{"formula": "Mg2MnN3", "sg": "P-1", "case": "-1% uniaxial strain along [001]", "xc": "DFT (r2SCAN)", "remark": "doubtful: the k-points may have missed a band edge, or a crossing of bands", "calculated smallest direct gap [eV]": 0.823}